At the LDA level, monoclinic Cu5 Mo1 [Cm] (using the MoRu5 cell parameters) shows a density of states within about 0.2 eV of the Fermi level of 0.723 states/eV per atom.
According to PBE, high-temperature hexagonal CsCuCl3 [P63/mmc] (remark: doubtful) has a density of states within about 0.2 eV of the Fermi level of 0.817 states/eV per atom and a largest spin moment on one atom of 0.531 μB. As measured, CsCuCl3 (phase not stated) has an ordered moment of 0.58 μB (for Cu, 4.2 K, neutron diffraction).
At the WC level, RbPbInP2 [P-4m2] shows a density of states within about 0.2 eV of the Fermi level of 0.327 states/eV per atom.
According to PBE, FeB-type YNi has a density of states within about 0.2 eV of the Fermi level of 0.752 states/eV per atom.
At the PBEsol+SOC level, Zr2Rh [I4/mcm] (-2.25% biaxial strain in the (001) plane, other dimensions held) shows a density of states within about 0.2 eV of the Fermi level of 1.282 states/eV per atom.
At the revPBE level, trigonal Mo1 N1 Ta1 [P3m1] shows a density of states within about 0.2 eV of the Fermi level of 0.655 states/eV per atom and a mean Fermi velocity of 5.251 10⁵ m/s.
According to WC, tetragonal ordered Al0.2Ga0.8 [P4/nbm] has a density of states within about 0.2 eV of the Fermi level of 0.399 states/eV per atom.
According to r2SCAN, cubic Nb3Ge (niobium-germanium) [Pm-3n] (using the V3Ge cell parameters) has a density of states within about 0.2 eV of the Fermi level of 0.970 states/eV per atom.